Calculated properties

## CaSn2Te3 (space group P-3m1), +2% biaxial strain in the (0001) plane
DFT (PBEsol) results
direction-averaged hole mass mh (harmonic mean): 0.130 m_e
E_strained − E_unstrained: 4.480 meV per atom
half-trace of the in-plane stress tensor (compression negative): 1.185 GPa

## SnSbF5 (space group P1, triclinic)
vdW-DF-C09 results
remark: doubtful
direction-averaged hole mass mh (harmonic mean): 3.687 m_e

## Na2SeS (space group P63mc, hexagonal), +1.6% equibiaxial strain in (10-10), other strain components zero
DFT (PBEsol) results
direction-averaged hole mass mh (harmonic mean): 0.663 m_e
E_strained − E_unstrained: 1.580 meV per atom
half-trace of the in-plane stress tensor (compression negative): 0.860 GPa

## BiTlF6 (space group R-3, rhombohedral)
TM results
direction-averaged hole mass mh (harmonic mean): 1.344 m_e

## polar orthorhombic zirconium dioxide, -1.5% isotropic strain within the (010) plane
DFT (PBEsol) results
direction-averaged hole mass mh (harmonic mean): 1.862 m_e
E_strained − E_unstrained: 6.548 meV per atom
half-trace of the in-plane stress tensor (compression negative): -5.928 GPa

## C10H9IN2O (space group P-1, triclinic)
r2SCAN+D3(BJ) results
direction-averaged hole mass mh (harmonic mean): 2.969 m_e

## BaSiTe3 (space group C2/m)
EV93 results
remark: doubtful
direction-averaged hole mass mh (harmonic mean): 0.552 m_e

## C26H10F2N4S2 (space group P-1, triclinic), at p = 2 GPa
rVV10 results
remark: doubtful
direction-averaged hole mass mh (harmonic mean): 1.436 m_e

## hexagonal barium fluoride, at p = 12 GPa
r2SCAN meta-GGA results
direction-averaged hole mass mh (harmonic mean): 2.029 m_e
median ħω of optical transitions: 14.13 eV

## Rb2CsNbO4 (space group I-42m, tetragonal)
r2SCAN meta-GGA results
remark: doubtful
direction-averaged hole mass mh (harmonic mean): 2.968 m_e

## KNaSrCaCl6 (space group R3, rhombohedral)
r2SCAN meta-GGA results
remark: doubtful
direction-averaged hole mass mh (harmonic mean): 1.661 m_e

## C6H12N2Te4 (space group P-1, triclinic)
PBEsol+D3(BJ) results
direction-averaged hole mass mh (harmonic mean): 0.786 m_e
Hill-averaged shear modulus GH: 9.51 GPa
VRH-averaged elastic modulus E: 24.95 GPa
polycrystalline Poisson's ratio ν (Hill average): 0.311

## indium(III) fluoride (space group R-3c, rhombohedral)
mBJ results
remark: doubtful
direction-averaged hole mass mh (harmonic mean): 2.610 m_e

## Mo2S3Te, nanosheet
r2SCAN+rVV10 results
direction-averaged hole mass mh (harmonic mean): 3.484 m_e

## CsScMnCl6 (space group P312)
DFT (PBEsol) results
remark: doubtful
direction-averaged hole mass mh (harmonic mean): 4.970 m_e

## Bi2Sb2STe5 (space group R3m, rhombohedral), under uniaxial strain of -1% in the [11-20] direction
rev-vdW-DF2 results
remark: doubtful: the gap is so narrow that the bands may be inverted
direction-averaged hole mass mh (harmonic mean): 0.152 m_e